formula; functional; remark; result
the gas-phase protolysis Hf(OH)3Cl + H2O → Hf(OH)4 + HCl; PBE0-D3(BJ)//ωB97X-D3(BJ); the same calculation in ωB97M-V missed its lab check on transition metals' reaction enthalpies; 298 K reaction enthalpy 44.3 kJ mol⁻¹
the gas-phase ligand exchange Ti(N(CH3)2)3Cp + Al(CH3)3 → Ti(N(CH3)2)2(CH3)Cp + Al(N(CH3)2)(CH3)2; ωB97M-V//ωB97X-D3(BJ); not checked against measurements; "298 K reaction enthalpy -8.9 kJ mol⁻¹; Gibbs free energy of reaction at 100 °C and 1 bar -7.5 kJ mol⁻¹; Gibbs free energy of reaction at 200 °C and 1 bar -7.9 kJ mol⁻¹; Gibbs free energy of reaction at 300 °C and 1 bar -8.4 kJ mol⁻¹; Gibbs free energy of reaction at 400 °C and 1 bar -9.0 kJ mol⁻¹"
vapor-phase conversion of WO₂Cl₂ and GeH₄ into WH(O)₂Cl and GeH₃Cl by exchange of ligands; r2SCAN-D4//ωB97X-D3(BJ); not checked against measurements; 298 K reaction enthalpy 73.1 kJ mol⁻¹
reaction of WOF₄ with H₂O₂ to form WO(OOH)F₃ and HF in the gas phase; r2SCAN-D4//ωB97X-D3(BJ); the same calculation in ωB97M-V missed its lab check on transition metals' reaction enthalpies; 298 K reaction enthalpy 9.2 kJ mol⁻¹